First-principles data

According to PBEsol on HSE06 geometries, F incorporated on the O sublattice adjacent to Y incorporated on the Hf sublattice in ferroelectric orthorhombic hafnium dioxide (charge +1, spin 1/2, on the O site with 3 Hf at a mean 2.10 Å, about C1 symmetry, nucleus: Hf with 7 O at 2.09 to 2.23 Å, 2.12 Å from the atom with the most spin) (remark: the electron may be partly the host's own) has a Voronoi spin population of the atom of -0.008 electrons.
At the HSE06 level, Sn on Si's site next to interstitial Ni in diamond cubic Si in Fd-3m (charge +1, spin 1/2, about Cs symmetry, nucleus: Si with 4 Si at 2.34 to 2.37 Å, 4.46 Å from the atom with the most spin, mean of 2 alike) (remark: sensitive to the k-mesh) shows a Voronoi spin population of the atom of 0.016 electrons, a site-projected net spin of s character (PAW sphere) of 0.001 electrons, a net p-electron spin within the atom's projector augmented-wave sphere of 0.008 electrons and an atomic d spin population ρ_d (PAW sphere) of 0.001 electrons.
According to DD-PBE0 on HSE06 geometries, Mo incorporated on the Si sublattice in zinc-blende silicon carbide (3C polytype, charge +1, spin 1/2, about D2d symmetry, nucleus: Si with 4 C at 1.88 to 1.89 Å, 5.34 Å from the atom with the most spin, mean of 8 alike) has a Voronoi spin population of the atom of 0.000 electrons.